We ran r²SCAN on Fe$_{Ge}$ in Zr$_{4}$Co$_{7}$Ge$_{6}$ in Im$\bar{3}$m (1 of 12 replaced) and found that its density of states N(E) averaged over approximately E$_{F}$ ± 0.4 eV is 0.484 states/eV per atom, its spin polarisation in the vicinity of the Fermi level is 21.85 %, its net spin magnetic moment per cell is 16.02 μ_B and its largest local magnetic moment (spin contribution) is 3.077 μ_B.

When Ca$_{Gd}$ in GdP$_{5}$ in P2$_{1}$/m (1 of 6 replaced) is calculated with HSE06 (remark: doubtful), the net spin magnetic moment per cell is 34.75 μ_B and the largest local magnetic moment (spin contribution) is 6.891 μ_B.

We ran HSE06 on C substituting for Si in Sc4Si3 in I-43d (1 in 12) and found that its density of states N(E) averaged over approximately E$_{F}$ ± 0.4 eV is 0.330 states/eV per atom.

We ran sX-LDA on 1T-VSe2 in P-3m1 and found that its largest local magnetic moment (spin contribution) is 2.094 μ_B.